Within DFT-r2SCAN, monoclinic La3Pt8Ge3 (space group C2/m, No. 12) is found to have an interband part of Im ε(ω) at a photon energy of 3 eV of 14 and an interband part of Im ε(ω) at a photon energy of 5 eV of 8.2.
tetragonal BaIr2GaB (space group I4mm, No. 107) was studied in DFT-r2SCAN, where its interband part of Im ε(ω) at a photon energy of 3 eV equals 16 and its interband part of Im ε(ω) at a photon energy of 5 eV equals 5.6.
Within DFT-r2SCAN, orthorhombic TaCrB (space group Pnma, No. 62) is found to have an interband part of Im ε(ω) at a photon energy of 0.5 eV of 72, an interband part of Im ε(ω) at a photon energy of 0.75 eV of 50, an interband part of Im ε(ω) at a photon energy of 1 eV of 38, an interband part of Im ε(ω) at a photon energy of 1.25 eV of 30, an interband part of Im ε(ω) at a photon energy of 1.5 eV of 28 and an interband part of Im ε(ω) at a photon energy of 2 eV of 23.
Within DFT-r2SCAN, Ru2GaSn (space group Fm-3m) is found to have an interband part of Im ε(ω) at a photon energy of 3 eV of 9.9 and an interband part of Im ε(ω) at a photon energy of 5 eV of 6.0.